DFT results

Q: What does r2SCAN give for La3Ru2Ga9 (Immm)?
A: The average interband ε₂ between 800 and 2500 nm is 42.

Task: estimate the r2SCAN result for YScCuAg (P4mm).
Answer: computed VBM–CBM gap 0.0 eV

Task: estimate the r²SCAN+rVV10 result for RbK3Ag2Sb2 (Pm).
Answer: 4p-projected electron count per Rb site in the occupied bands 6.0, VBM-referenced center of mass of the occupied Rb 4p partial DOS -11.79 eV, 3p-projected electron count per K site in the occupied bands 6.0, VBM-referenced center of mass of the occupied K 3p partial DOS -14.59 eV, 4d-projected electron count per Ag site in the occupied bands 9.9 and VBM-referenced center of mass of the occupied Ag 4d partial DOS -3.90 eV

Q: What does r2SCAN give for CaGeS2 (Pmn21)?
A: The Bader volume averaged over Ca sites is 13.2 Å³, the Bader volume averaged over Ge sites is 18.2 Å³ and the Bader volume averaged over S sites is 28.6 Å³.